Relaxed structures from a DFT study of CH3C(CH)(O)O adsorbed on Ir(100)

They can include metastable forms and reference structures, such as a clean host or a free molecule. Learned potentials proposed many of the starting structures, and made any amorphous part.

A slab (C3H4Ir80O2), relaxed in rev-vdW-DF2 with the first 48 atoms held:
89
Lattice="10.9144 0 0 0 10.9144 0 0 0 25" pbc="T T F"
Ir 0 0 6
Ir 2.729 0 6
Ir 5.457 0 6
Ir 8.186 0 6
Ir 0 2.729 6
Ir 2.729 2.729 6
Ir 5.457 2.729 6
Ir 8.186 2.729 6
Ir 0 5.457 6
Ir 2.729 5.457 6
Ir 5.457 5.457 6
Ir 8.186 5.457 6
Ir 0 8.186 6
Ir 2.729 8.186 6
Ir 5.457 8.186 6
Ir 8.186 8.186 6
Ir 1.364 1.364 7.929
Ir 4.093 1.364 7.929
Ir 6.822 1.364 7.929
Ir 9.55 1.364 7.929
Ir 1.364 4.093 7.929
Ir 4.093 4.093 7.929
Ir 6.822 4.093 7.929
Ir 9.55 4.093 7.929
Ir 1.364 6.822 7.929
Ir 4.093 6.822 7.929
Ir 6.822 6.822 7.929
Ir 9.55 6.822 7.929
Ir 1.364 9.55 7.929
Ir 4.093 9.55 7.929
Ir 6.822 9.55 7.929
Ir 9.55 9.55 7.929
Ir 0 0 9.859
Ir 2.729 0 9.859
Ir 5.457 0 9.859
Ir 8.186 0 9.859
Ir 0 2.729 9.859
Ir 2.729 2.729 9.859
Ir 5.457 2.729 9.859
Ir 8.186 2.729 9.859
Ir 0 5.457 9.859
Ir 2.729 5.457 9.859
Ir 5.457 5.457 9.859
Ir 8.186 5.457 9.859
Ir 0 8.186 9.859
Ir 2.729 8.186 9.859
Ir 5.457 8.186 9.859
Ir 8.186 8.186 9.859
Ir 1.369 1.363 11.828
Ir 4.098 1.355 11.813
Ir 6.836 1.375 11.839
Ir 9.559 1.354 11.831
Ir 1.367 4.089 11.805
Ir 4.105 4.099 11.799
Ir 6.845 4.072 11.841
Ir 9.549 4.065 11.844
Ir 1.371 6.829 11.807
Ir 4.088 6.822 11.811
Ir 6.815 6.805 11.8
Ir 9.552 6.816 11.809
Ir 4.084 9.547 11.813
Ir 6.812 9.536 11.796
Ir 9.56 9.549 11.83
Ir 1.351 9.566 11.835
Ir 2.763 2.741 13.621
Ir 5.44 2.726 13.64
Ir 0.012 5.475 13.625
Ir 2.735 5.459 13.633
Ir 5.458 5.456 13.632
Ir 8.184 5.473 13.641
Ir 0.001 8.164 13.634
Ir 2.73 8.184 13.638
Ir 5.454 8.179 13.63
Ir 8.163 8.152 13.617
Ir 2.732 10.913 13.639
Ir 5.457 10.903 13.628
Ir 8.183 2.717 13.741
Ir 0.062 2.845 13.685
Ir 8.14 10.855 13.661
Ir 10.901 10.825 13.882
O 0.023 1.541 15.218
C 9.306 10.856 15.294
O 8.713 2.311 15.647
C 9.582 1.309 15.933
H 9.253 10.012 15.993
C 9.891 1.285 17.414
H 10.668 0.538 17.626
H 10.238 2.277 17.731
H 8.978 1.028 17.969

A slab (C3H4Ir80O2), relaxed in rev-vdW-DF2 with the first 48 atoms held:
89
Lattice="10.9144 0 0 0 10.9144 0 0 0 25" pbc="T T F"
Ir 0 0 6
Ir 2.729 0 6
Ir 5.457 0 6
Ir 8.186 0 6
Ir 0 2.729 6
Ir 2.729 2.729 6
Ir 5.457 2.729 6
Ir 8.186 2.729 6
Ir 0 5.457 6
Ir 2.729 5.457 6
Ir 5.457 5.457 6
Ir 8.186 5.457 6
Ir 0 8.186 6
Ir 2.729 8.186 6
Ir 5.457 8.186 6
Ir 8.186 8.186 6
Ir 1.364 1.364 7.929
Ir 4.093 1.364 7.929
Ir 6.822 1.364 7.929
Ir 9.55 1.364 7.929
Ir 1.364 4.093 7.929
Ir 4.093 4.093 7.929
Ir 6.822 4.093 7.929
Ir 9.55 4.093 7.929
Ir 1.364 6.822 7.929
Ir 4.093 6.822 7.929
Ir 6.822 6.822 7.929
Ir 9.55 6.822 7.929
Ir 1.364 9.55 7.929
Ir 4.093 9.55 7.929
Ir 6.822 9.55 7.929
Ir 9.55 9.55 7.929
Ir 0 0 9.859
Ir 2.729 0 9.859
Ir 5.457 0 9.859
Ir 8.186 0 9.859
Ir 0 2.729 9.859
Ir 2.729 2.729 9.859
Ir 5.457 2.729 9.859
Ir 8.186 2.729 9.859
Ir 0 5.457 9.859
Ir 2.729 5.457 9.859
Ir 5.457 5.457 9.859
Ir 8.186 5.457 9.859
Ir 0 8.186 9.859
Ir 2.729 8.186 9.859
Ir 5.457 8.186 9.859
Ir 8.186 8.186 9.859
Ir 1.364 1.371 11.812
Ir 4.096 1.366 11.837
Ir 6.822 1.373 11.846
Ir 9.547 1.366 11.837
Ir 1.364 4.1 11.808
Ir 4.105 4.085 11.826
Ir 6.822 4.089 11.844
Ir 9.538 4.085 11.826
Ir 1.364 6.823 11.809
Ir 4.084 6.827 11.797
Ir 6.822 6.827 11.799
Ir 9.559 6.827 11.797
Ir 1.364 9.547 11.796
Ir 4.101 9.57 11.816
Ir 6.822 9.57 11.811
Ir 9.542 9.57 11.816
Ir 0.011 2.735 13.631
Ir 2.718 2.735 13.631
Ir 0.008 5.468 13.633
Ir 2.72 5.468 13.633
Ir 5.438 5.52 13.62
Ir 8.205 5.52 13.62
Ir 0.003 8.189 13.629
Ir 2.725 8.189 13.629
Ir 5.45 8.173 13.623
Ir 8.193 8.173 13.623
Ir 0.021 10.908 13.632
Ir 2.707 10.908 13.632
Ir 5.445 10.798 13.705
Ir 8.198 10.798 13.705
Ir 5.39 2.869 13.825
Ir 8.253 2.869 13.825
O 5.606 1.282 15.221
O 8.037 1.282 15.22
C 6.822 3.21 15.278
C 6.822 1.798 15.835
H 6.821 4.072 15.952
C 6.824 1.484 17.301
H 6.827 0.393 17.442
H 5.927 1.907 17.773
H 7.722 1.91 17.768

A slab (C3H4Ir80O2), relaxed in rev-vdW-DF2 with the first 48 atoms held:
89
Lattice="10.9144 0 0 0 10.9144 0 0 0 25" pbc="T T F"
Ir 0 0 6
Ir 2.729 0 6
Ir 5.457 0 6
Ir 8.186 0 6
Ir 0 2.729 6
Ir 2.729 2.729 6
Ir 5.457 2.729 6
Ir 8.186 2.729 6
Ir 0 5.457 6
Ir 2.729 5.457 6
Ir 5.457 5.457 6
Ir 8.186 5.457 6
Ir 0 8.186 6
Ir 2.729 8.186 6
Ir 5.457 8.186 6
Ir 8.186 8.186 6
Ir 1.364 1.364 7.929
Ir 4.093 1.364 7.929
Ir 6.822 1.364 7.929
Ir 9.55 1.364 7.929
Ir 1.364 4.093 7.929
Ir 4.093 4.093 7.929
Ir 6.822 4.093 7.929
Ir 9.55 4.093 7.929
Ir 1.364 6.822 7.929
Ir 4.093 6.822 7.929
Ir 6.822 6.822 7.929
Ir 9.55 6.822 7.929
Ir 1.364 9.55 7.929
Ir 4.093 9.55 7.929
Ir 6.822 9.55 7.929
Ir 9.55 9.55 7.929
Ir 0 0 9.859
Ir 2.729 0 9.859
Ir 5.457 0 9.859
Ir 8.186 0 9.859
Ir 0 2.729 9.859
Ir 2.729 2.729 9.859
Ir 5.457 2.729 9.859
Ir 8.186 2.729 9.859
Ir 0 5.457 9.859
Ir 2.729 5.457 9.859
Ir 5.457 5.457 9.859
Ir 8.186 5.457 9.859
Ir 0 8.186 9.859
Ir 2.729 8.186 9.859
Ir 5.457 8.186 9.859
Ir 8.186 8.186 9.859
Ir 1.364 1.355 11.806
Ir 4.102 1.363 11.804
Ir 6.822 1.368 11.81
Ir 9.541 1.363 11.804
Ir 1.364 4.089 11.811
Ir 4.101 4.091 11.811
Ir 6.822 4.092 11.815
Ir 9.542 4.091 11.811
Ir 1.364 6.824 11.823
Ir 4.075 6.831 11.847
Ir 6.822 6.811 11.813
Ir 9.568 6.831 11.847
Ir 4.083 9.543 11.828
Ir 9.56 9.543 11.828
Ir 6.822 9.559 11.803
Ir 1.364 9.517 11.879
Ir 2.736 0.035 13.636
Ir 5.461 0.005 13.636
Ir 8.182 0.005 13.636
Ir 10.907 0.035 13.636
Ir 2.733 2.719 13.627
Ir 5.456 2.729 13.634
Ir 8.187 2.729 13.634
Ir 10.91 2.719 13.627
Ir 5.456 5.449 13.642
Ir 8.187 5.449 13.642
Ir 5.488 8.189 13.632
Ir 8.155 8.189 13.632
Ir 0.021 5.431 13.699
Ir 2.707 5.431 13.699
Ir 2.793 8.204 13.725
Ir 10.85 8.205 13.725
C 1.364 5.75 15.256
O 0.223 7.895 15.623
O 2.505 7.895 15.623
H 1.364 4.919 15.979
C 1.364 7.136 15.98
C 1.364 6.978 17.495
H 0.468 6.426 17.809
H 2.261 6.426 17.808
H 1.365 7.97 17.962

A slab (C3H4Ir80O2), relaxed in rev-vdW-DF2 with the first 48 atoms held:
89
Lattice="10.9144 0 0 0 10.9144 0 0 0 25" pbc="T T F"
Ir 0 0 6
Ir 2.729 0 6
Ir 5.457 0 6
Ir 8.186 0 6
Ir 0 2.729 6
Ir 2.729 2.729 6
Ir 5.457 2.729 6
Ir 8.186 2.729 6
Ir 0 5.457 6
Ir 2.729 5.457 6
Ir 5.457 5.457 6
Ir 8.186 5.457 6
Ir 0 8.186 6
Ir 2.729 8.186 6
Ir 5.457 8.186 6
Ir 8.186 8.186 6
Ir 1.364 1.364 7.929
Ir 4.093 1.364 7.929
Ir 6.822 1.364 7.929
Ir 9.55 1.364 7.929
Ir 1.364 4.093 7.929
Ir 4.093 4.093 7.929
Ir 6.822 4.093 7.929
Ir 9.55 4.093 7.929
Ir 1.364 6.822 7.929
Ir 4.093 6.822 7.929
Ir 6.822 6.822 7.929
Ir 9.55 6.822 7.929
Ir 1.364 9.55 7.929
Ir 4.093 9.55 7.929
Ir 6.822 9.55 7.929
Ir 9.55 9.55 7.929
Ir 0 0 9.859
Ir 2.729 0 9.859
Ir 5.457 0 9.859
Ir 8.186 0 9.859
Ir 0 2.729 9.859
Ir 2.729 2.729 9.859
Ir 5.457 2.729 9.859
Ir 8.186 2.729 9.859
Ir 0 5.457 9.859
Ir 2.729 5.457 9.859
Ir 5.457 5.457 9.859
Ir 8.186 5.457 9.859
Ir 0 8.186 9.859
Ir 2.729 8.186 9.859
Ir 5.457 8.186 9.859
Ir 8.186 8.186 9.859
Ir 1.365 1.364 11.81
Ir 4.105 1.366 11.802
Ir 6.823 1.365 11.809
Ir 9.548 1.36 11.797
Ir 1.375 4.106 11.846
Ir 4.092 4.1 11.814
Ir 6.827 4.089 11.806
Ir 9.554 4.088 11.801
Ir 1.366 6.824 11.837
Ir 4.083 6.824 11.849
Ir 6.823 6.814 11.808
Ir 9.561 6.826 11.812
Ir 4.09 9.541 11.822
Ir 9.571 9.54 11.816
Ir 6.825 9.562 11.795
Ir 1.382 9.535 11.856
Ir 2.743 0.033 13.626
Ir 5.47 0.011 13.634
Ir 8.19 0.003 13.628
Ir 10.902 0.019 13.633
Ir 2.738 2.704 13.627
Ir 5.466 2.725 13.633
Ir 8.191 2.725 13.628
Ir 10.898 2.706 13.628
Ir 5.488 5.437 13.625
Ir 8.195 5.447 13.626
Ir 5.507 8.201 13.62
Ir 8.165 8.189 13.622
Ir 10.867 5.449 13.702
Ir 10.791 8.181 13.712
Ir 2.768 5.336 13.843
Ir 2.839 8.307 13.803
O 1.268 8.089 15.248
C 1.21 5.568 15.271
O 3.135 6.832 15.281
C 1.765 6.87 15.834
H 1.127 4.771 16.023
C 1.786 7.013 17.33
H 2.316 7.933 17.609
H 0.752 7.062 17.702
H 2.288 6.146 17.781
